amorphous HfO2 bearing 6.7 fluorine atoms per square nanometer, HfCl4 adsorbed on a full inhibitor layer of aniline (bound by aniline → aniline*; 3.3 per nm²), less one molecule per cell,, 1.19 nm² cell / optB88-vdW//r2SCAN+rVV10 (remark: not checked against measurements; includes a rearrangement of the surface; it binds more strongly between the inhibitors; one patch of a glass that a learned potential made; the slab has a lower form) / molecular adsorption energy (negative if bound) -1.26 eV